Measurements on AgAlSe2 (I-42d) find a band gap of 2.55 eV (chalcopyrite). We ran G0W0 from r2SCAN, plus r2SCAN's shift by spin-orbit coupling on chalcopyrite AgAlSe₂ (with r2SCAN cell and atomic positions) and found that its theoretical least direct gap is 2.57 eV.